Calculated properties

| crystal | symmetry | lab value | theory | result |
|---|---|---|---|---|
| tetragonal BaBiSe2Br | I4mm | - | PBEsol | density 5.614 g/cm³; mean distance to the nearest neighbour 3.018 Å; lattice constant a 4.851 Å; lattice constant c 14.68 Å; mean distance from the Se site to its 2 nearest neighbours 2.756 Å |
| trigonal ZrTaNb4N6 | P3m1 | - | PBEsol | density of states within about 0.4 eV of the Fermi level 0.449 states/eV per atom |
| rutile titania | - | band gap = 3.01 eV (rutile) | HSE06 | calculated band gap 3.44 eV |
| orthorhombic Ru3Pt | Imm2 | - | PBEsol | lattice constant a 2.712 Å; lattice constant b 8.623 Å; lattice constant c 4.695 Å; density 15.07 g/cm³; mean distance to the nearest neighbour 2.642 Å |